Computed values

| Formula | Symmetry | experiment | Functional | Remark | E_f [eV/atom] |
|---|---|---|---|---|---|
| tantalum(IV) sulfide | Pa-3 | TaS2 (phase not stated): formation enthalpy = -354 kJ/mol (298.15 K) | MACE-MPA-0 (machine-learned potential) | doubtful: it includes the strain energy of another functional's geometry | -0.59 |
| Fe5B2Pb | I4/mcm | - | DFT-PBEsol | - | -0.02 |